Computed values

r2SCAN gives the ordered Ta₀.₅Nb₀.₅N(112̄0) surface in P6̄, hexagonal a surface energy of 2.88 J/m². r2SCAN gives the LiInSn₂(112) surface in P4/mmm, tetragonal a surface energy of 0.41 J/m². r2SCAN predicts that the (111) surface of Mg3W2Mo3N10 in Cmcm has a surface energy of 1.69 J/m². r²SCAN+rVV10 gives the (100) surface of tiemannite (mercuric selenide) a surface energy of 0.25 J/m². r²SCAN+U gives the BaCa₂WO₆(011̄2) surface in R3, rhombohedral a surface energy of 1.05 J/m². r2SCAN gives the Mg₄In(121) surface in I4/m, tetragonal a surface energy of 0.55 J/m². PBEsol gives the Cu₃Al(001) surface in I4/mmm, tetragonal a surface energy of 1.85 J/m². r2SCAN gives the AuSi₂P₃(010) surface in Cc, monoclinic a surface energy of 0.67 J/m².